DFT results

Compound; Space group; Case; Functional; Result
(100)-oriented Sc5AlN6 surface; C2/m; film thickness 14.1 Å; PBE; "average nearest-neighbor distance 2.135 angstrom; film thickness (nucleus to nucleus) 12.35 angstrom; smallest interatomic separation 1.978 angstrom"
(11-20)-oriented NiCuIn surface; P3m1; film thickness 8.4 Å; PBE; "average nearest-neighbor distance 2.589 angstrom; film thickness (nucleus to nucleus) 6.702 angstrom; smallest interatomic separation 2.552 angstrom"
(110)-oriented MoN surface; I4/mmm; film thickness 8.0 Å; PBE; "average nearest-neighbor distance 2.013 angstrom; film thickness (nucleus to nucleus) 6.238 angstrom; smallest interatomic separation 1.969 angstrom"
(110)-oriented Sc2InN3 surface; I4/mmm; film thickness 6.8 Å; PBEsol; "average nearest-neighbor distance 2.200 angstrom; film thickness (nucleus to nucleus) 4.617 angstrom; smallest interatomic separation 2.165 angstrom"
(001)-oriented KNaTe surface; Pnma; film thickness 18.8 Å; PBE; "average nearest-neighbor distance 3.231 angstrom; film thickness (nucleus to nucleus) 17.39 angstrom; smallest interatomic separation 3.016 angstrom"
(11-20)-oriented Al2PAs surface; R3m; film thickness 9.9 Å; PBEsol; "average nearest-neighbor distance 2.371 angstrom; film thickness (nucleus to nucleus) 8.496 angstrom; smallest interatomic separation 2.322 angstrom"
Hf3TaSe8; C2/m; sheet, 1 layer; PBE+D3(BJ); "average nearest-neighbor distance 2.639 angstrom; distance between the outermost atomic planes 3.233 angstrom; length of lattice vector a 3.650 angstrom; b-axis length 12.66 angstrom"
(001)-oriented lacunar spinel V4GaS8 surface; F-43m; film thickness 14.4 Å; PBEsol; "average nearest-neighbor distance 2.280 angstrom; film thickness (nucleus to nucleus) 12.31 angstrom; smallest interatomic separation 2.204 angstrom"
zinc-blende InSb; F-43m; (110) surface, 11.5 Å film; r²SCAN; "average nearest-neighbor distance 2.827 angstrom; film thickness (nucleus to nucleus) 9.827 angstrom; smallest interatomic separation 2.808 angstrom"
(001)-oriented Pb3SeTe2 surface; Immm; film thickness 6.7 Å; PBEsol; "average nearest-neighbor distance 3.067 angstrom; film thickness (nucleus to nucleus) 4.477 angstrom; smallest interatomic separation 2.970 angstrom"
(100)-oriented SbSe3 surface; P4/mmm; film thickness 8.7 Å; PBEsol; "average nearest-neighbor distance 2.660 angstrom; film thickness (nucleus to nucleus) 5.924 angstrom; smallest interatomic separation 2.580 angstrom"
(11-20)-oriented RuIrSi4 surface; R-3m; film thickness 4.0 Å; PBE; "average nearest-neighbor distance 2.380 angstrom; film thickness (nucleus to nucleus) 2.121 angstrom; smallest interatomic separation 2.367 angstrom"
chalcopyrite CuAlS2; I-42d; (110) surface, 7.5 Å film; PBE; "average nearest-neighbor distance 2.240 angstrom; film thickness (nucleus to nucleus) 6.399 angstrom; smallest interatomic separation 2.174 angstrom"
(010)-oriented FeB-type TiSi surface; -; film thickness 5.4 Å; PBEsol; "average nearest-neighbor distance 2.431 angstrom; film thickness (nucleus to nucleus) 3.858 angstrom; smallest interatomic separation 2.361 angstrom"
orthorhombic As; -; two-dimensional crystal, 2-layer-thick film; PBE+D3(BJ); "average nearest-neighbor distance 2.477 angstrom; distance between the outermost atomic planes 7.820 angstrom; average spacing between adjacent layers 5.396 angstrom"
γ-GaSe; R3m; sheet, 3 layers; PBE+D3(BJ); "average nearest-neighbor distance 2.468 angstrom; distance between the outermost atomic planes 20.72 angstrom; average spacing between adjacent layers 7.944 angstrom"
IrO2; -; (100)-oriented slab, ca. 11 Å thick, outermost oxygen exchanged for selenium; PBEsol; "average nearest-neighbor distance 2.010 angstrom; distance between the outermost atomic planes 12.08 angstrom; nearest-neighbour distance from a substitution site to the rest of the slab 2.301 angstrom"
(11-20)-oriented Hg4ZnSeTe4 surface; R3m; film thickness 4.5 Å; PBEsol; "average nearest-neighbor distance 2.644 angstrom; film thickness (nucleus to nucleus) 2.957 angstrom; smallest interatomic separation 2.556 angstrom"
(11-20)-oriented SrHfSbBi surface; R3m; film thickness 6.4 Å; PBEsol; "average nearest-neighbor distance 2.965 angstrom; film thickness (nucleus to nucleus) 5.005 angstrom; smallest interatomic separation 2.849 angstrom"
(0001)-oriented InCu3O2 surface; R-3m; film thickness 9.8 Å; PBEsol; "average nearest-neighbor distance 1.917 angstrom; film thickness (nucleus to nucleus) 7.965 angstrom; smallest interatomic separation 1.816 angstrom"
(110)-oriented CuZnO2 surface; Pmma; film thickness 5.9 Å; PBEsol; "average nearest-neighbor distance 1.866 angstrom; film thickness (nucleus to nucleus) 3.196 angstrom; smallest interatomic separation 1.782 angstrom"
(11-20)-oriented HfAl surface; P-6m2; film thickness 10.7 Å; PBE; "average nearest-neighbor distance 2.868 angstrom; film thickness (nucleus to nucleus) 9.039 angstrom; smallest interatomic separation 2.794 angstrom"
(100)-oriented Li2Mg surface; Cmcm; film thickness 7.3 Å; PBE; "average nearest-neighbor distance 2.823 angstrom; film thickness (nucleus to nucleus) 4.974 angstrom; smallest interatomic separation 2.729 angstrom"
(100)-oriented orthorhombic MnCoSi surface; -; film thickness 8.6 Å; PBE; "average nearest-neighbor distance 2.313 angstrom; film thickness (nucleus to nucleus) 7.867 angstrom; smallest interatomic separation 2.194 angstrom"